Simulation summary

* Sc<sub>2</sub>C (space group P-3m1), Nb as a dilute alloying solute: DFT-r2SCAN solution energy of Nb on the Sc site -0.08 eV, solution energy of Nb on the Sc site at saturation 0.43 eV, Nb_Sc defect relaxation volume ΔV<sub>rel</sub> -6.8 Å^3, Nb–vacancy binding energy for Nb on the Sc site -0.58 eV